According to DFT-LDA, ordered NaTa0.5Nb0.5O3 in #148 (-3% axial strain along [0001] at fixed cross-section) (remark: doubtful) has an effective mass of electrons of 0.49 m_0.
At the PBEsol+D3(BJ) level, Se3Cl2 in P21/c (-1.2% uniaxial strain along [100]) shows an effective mass of electrons of 0.76 m_0.